Calculated properties

| Crystal | Space group | System | Functional | γ_surf [J/m^2] |
|---|---|---|---|---|
| NiPt2CoFe2 | P4mm | (110) surface plane, film thickness 7.5 Å | DFT-PBEsol | 2.5 |
| GaMgAs | C2 | (100) surface plane, film thickness 11.1 Å | hybrid DFT (HSE06) | 0.5 |
| Rb4SSe | P4/mmm | (101) surface plane, film thickness 4.5 Å | DFT-PBEsol | 0.2 |
| Pd3Te2 | Cmcm | (100) surface plane, film thickness 3.9 Å | DFT-PBEsol | 0.5 |